formula & space group & method & result \\
\hline
RuCo2NiGe2 & P3m1 & LDA & V/N 11.5 Å^3/atom \\
Ba2GaSbO6 & Fm-3m & PBEsol & formation energy -2.32 eV atom⁻¹ \\